With DFT (PBEsol), we obtain for tetragonal Ti5Ru3 intermetallic (P4/mmm, tetragonal) a lowest optical phonon at the zone centre (negative if imaginary) of 86.00 cm⁻¹.
With DFT (PBEsol), we obtain for tetragonal PdPtAgZn intermetallic (I4/mmm, tetragonal) a lowest optical phonon at the zone centre (negative if imaginary) of 90.33 cm⁻¹.
With hybrid DFT (HSE06), we obtain for cubic potassium zirconium tantalum oxide K2ZrTaO6 (Fm-3m, cubic) a lowest optical phonon at the zone centre (negative if imaginary) of 158.9 cm⁻¹.
With MACE-MPA-0 (machine-learned potential), we obtain for tetragonal Mg5Zr3 intermetallic (I4/mmm, tetragonal) a lowest optical phonon at the zone centre (negative if imaginary) of 105.7 cm⁻¹.
With MACE-MPA-0 (machine-learned potential), we obtain for rhombohedral Co2Ni2Cu intermetallic (R3m, rhombohedral) a lowest optical phonon at the zone centre (negative if imaginary) of 81.72 cm⁻¹.
Calculations on monoclinic PbGe3SSe3 (Cm, monoclinic) with DFT (r2SCAN) (remark: doubtful: it relaxed to a cell whose proportions differ from the given one's by over 8%) yield a lowest optical phonon at the zone centre (negative if imaginary) of 52.31 cm⁻¹.
With PET-OMAD-S (machine-learned potential), we obtain for monoclinic Ag2HgSiS3Te (Cm, monoclinic) a lowest optical phonon at the zone centre (negative if imaginary) of 29.94 cm⁻¹.
Calculations on rhombohedral ScCo2Ga4 intermetallic (R-3m, rhombohedral) with DFT (PBEsol) yield a lowest optical phonon at the zone centre (negative if imaginary) of 111.6 cm⁻¹.
With PET-MAD-S 1.6 (machine-learned potential), we obtain for rhombohedral tantalum molybdenum carbide Ta3MoC4 (R-3m, rhombohedral) a lowest optical phonon at the zone centre (negative if imaginary) of 69.89 cm⁻¹.
Calculations on orthorhombic SrFeAl2 intermetallic (Cmcm, orthorhombic) with DFT (PBEsol) (remark: not the ground state) yield a lowest optical phonon at the zone centre (negative if imaginary) of 81.38 cm⁻¹.
Calculations on orthorhombic Mn3Al2Sn intermetallic (Cmmm, orthorhombic) with PET-OMat-S (machine-learned potential) yield a lowest optical phonon at the zone centre (negative if imaginary) of 137.8 cm⁻¹.
With PET-OMat-S (machine-learned potential), we obtain for tetragonal Hf5ZrRh4 intermetallic (P4/mmm, tetragonal) a lowest optical phonon at the zone centre (negative if imaginary) of 38.96 cm⁻¹.
With vdW-DF-cx, we obtain for rhombohedral bismuth indium chloride BiInCl6 (R-3, rhombohedral) a lowest optical phonon at the zone centre (negative if imaginary) of 53.15 cm⁻¹.
Calculations on tetragonal Sc5Co4Sn intermetallic (P4/mmm, tetragonal) with DFT (LDA) yield a lowest optical phonon at the zone centre (negative if imaginary) of 50.85 cm⁻¹.
With MACE-MPA-0 (machine-learned potential), we obtain for orthorhombic Ga5AsSe4 (Immm, orthorhombic) a lowest optical phonon at the zone centre (negative if imaginary) of 52.52 cm⁻¹.
Calculations on hexagonal KSrGeO3F (P-6m2, hexagonal) with DFT (PBEsol) yield a lowest optical phonon at the zone centre (negative if imaginary) of -151.2 cm⁻¹, a mean electronic relative permittivity of 2.649 and a long-wavelength refractive index (mean over directions) of 1.628.
With MACE-MPA-0 (machine-learned potential), we obtain for monoclinic zinc chromium oxide Zn2CrO4 (C2/c, monoclinic) a lowest optical phonon at the zone centre (negative if imaginary) of 65.45 cm⁻¹.
Calculations on Sc4ZrN5 (I4/m) with PET-OMAD-S (machine-learned potential) yield a lowest optical phonon at the zone centre (negative if imaginary) of 232.1 cm⁻¹.
With MACE-MPA-0 (machine-learned potential), we obtain for rhombohedral Ga6BAs7 (R3m, rhombohedral) a lowest optical phonon at the zone centre (negative if imaginary) of 33.54 cm⁻¹.
Calculations on cubic RhPd7 intermetallic (Fm-3m, cubic) with DFT (PBEsol) yield a lowest optical phonon at the zone centre (negative if imaginary) of 107.6 cm⁻¹.
With PET-OMat-S (machine-learned potential), we obtain for NpCo2Ge2 (I4/mmm) a lowest optical phonon at the zone centre (negative if imaginary) of 104.7 cm⁻¹.
Calculations on A-lanthanum sesquioxide (+2% biaxial (11-20) strain at constant perpendicular cell length) with DFT (PBEsol) yield a lowest optical phonon at the zone centre (negative if imaginary) of 97.05 cm⁻¹, a mean electronic relative permittivity of 4.821 and a long-wavelength refractive index (mean over directions) of 2.196. When unstrained La2O3 (P-3m1) is measured, the electronic permittivity is 4 (from refractive index squared) and the refractive index is 1.89 (at 2000 nm).
Calculations on Hf3RhCo2Al3 (P-62m) with DFT (PBEsol) yield a lowest optical phonon at the zone centre (negative if imaginary) of 97.86 cm⁻¹.
With DFT (PBEsol), we obtain for Rb3SbTe4 (I-43m) a lowest optical phonon at the zone centre (negative if imaginary) of 26.50 cm⁻¹.